r2SCAN predicts that hexagonal Zr10Pb3B16 in P-6m2 has an E_form of -0.90 eV atom⁻¹. r2SCAN gives Ca2AuBi in P21/m an E_form of -0.97 eV atom⁻¹. r2SCAN gives rhombohedral Sr2ScHf2ON4 in R3m an E_form of -2.00 eV atom⁻¹. r2SCAN predicts that tetragonal Ba2Ti4O7N in I4/mmm has an E_form of -3.09 eV atom⁻¹. r2SCAN gives trigonal Ni2In2Sn in P-3m1 an E_form of -0.17 eV atom⁻¹. r2SCAN predicts that orthorhombic Hf2Ta5W2N10 in Pmm2 has an E_form of -1.19 eV atom⁻¹. HSE06 gives alpha-Al2O3 in R-3c an E_form of -3.15 eV atom⁻¹. In experiments on it, the formation enthalpy is -1669.8 kJ/mol (α (corundum), 298 K). r2SCAN predicts that monoclinic Zr5Ti7O24 in Pc has an E_form of -3.49 eV atom⁻¹. r2SCAN predicts that hexagonal WRe2N in P-6m2 has an E_form of 0.02 eV atom⁻¹. HSE06 predicts that monoclinic BeAs2O6 in C2 has an E_form of -1.55 eV atom⁻¹. r2SCAN+rVV10 predicts that monoclinic SnV2Br6 in C2/m has an E_form of -1.05 eV atom⁻¹. r2SCAN gives orthorhombic MgBeF4 in Cmcm an E_form of -3.63 eV atom⁻¹. r2SCAN predicts that trigonal Hf5N6H2 in P-3m1 has an E_form of -1.57 eV atom⁻¹. r2SCAN+rVV10 gives triclinic Al19VTe10S20 in P1 an E_form of -1.00 eV atom⁻¹. r2SCAN gives Hf3Si21N32 in P-6 an E_form of -1.29 eV atom⁻¹. r2SCAN predicts that hexagonal Ti2TaN3 in P63/mmc (non-spin-polarized) has an E_form of -1.73 eV atom⁻¹. r2SCAN gives orthorhombic Zr2Mn3Al9 in Cmcm an E_form of -0.35 eV atom⁻¹. r2SCAN predicts that hexagonal TiBe3 in P63/mmc has an E_form of -0.13 eV atom⁻¹. HSEsol gives rhombohedral CsPb26Se26Br in R3m an E_form of -0.62 eV atom⁻¹. r2SCAN predicts that tetragonal Fe5ZnB2 in I4/mcm has an E_form of -0.09 eV atom⁻¹. HSE06 predicts that Sc2ZrIrPt2Sb3 in Imm2 has an E_form of -1.31 eV atom⁻¹. r2SCAN gives monoclinic Ni15Zn12Al2As2 in C2/m an E_form of -0.28 eV atom⁻¹. PBEsol gives orthorhombic Ti6Fe5In2 in Cmmm an E_form of -0.35 eV atom⁻¹. r2SCAN predicts that orthorhombic TiTc2 in Cmmm has an E_form of -0.42 eV atom⁻¹.